Compound & Symmetry & Case & Method & Remark & net magnetic moment μ [μB/atom] & observed \\
\hline
Cs2MnFeS4 & Imm2 & -1% biaxial strain in the (001) plane & optB88-vdW & not the ground state & 0.53 & - \\
F$_{10}$Li$_2$MnV & P$\bar{1}$ & - & PBE+U & - & 0.29 & - \\
FeMnNiPd & Pmmm & on the lattice of FePtPdNi & GGA-PBEsol & - & 1.82 & - \\
CoMnNiPt & Imma & -2% biaxial strain in the (001) plane & WC & - & 1.14 & - \\
rutile vanadium dioxide & - & - & GGA-PBEsol & - & 0.33 & - \\
CoPt & Pmma & - & rSCAN & - & 1.25 & CoPt (L1_0, P4/mmm): saturation moment per atom = 0.95 μB (sample only partially ordered, neutron diffraction) \\
bcc nickel & - & - & GGA-PBEsol & - & 0.50 & Ni (bcc, Im-3m): saturation moment per atom = 0.52 μB (film under 3.5 nm thick on GaAs(001)) \\
CrN$_2$Ta & P4/mmm & +4.5% biaxial strain in the (001) plane, other dimensions held & GGA-PBEsol & - & 0.67 & - \\
MoVS4 & P-6m2 & - & GGA-PBEsol & - & 0.12 & - \\
O$_8$P$_2$PbV & C2/c & - & PBE+U & - & 0.08 & - \\
Ba$_2$CaMn$_3$O$_9$ & Cmm2 & - & r²SCAN & - & 0.60 & - \\
lithium nickel borate & Cc & - & PBE+U & - & 0.33 & - \\
MnRbTe$_2$ & I$\bar{4}$m2 & +3% biaxial strain in the (100) plane & SCAN & - & 1.00 & - \\
EuGaAl3 & I-4m2 & +2% biaxial strain in the (001) plane, other dimensions held & LAK & - & 1.38 & - \\
Fe$_2$Ni$_3$Ru$_3$ & Pmmm & on the lattice of Fe2Co3Ni3 & GGA-PBEsol & - & 0.66 & - \\
strontium nickel molybdate & I4/m & - & r²SCAN & - & 0.20 & - \\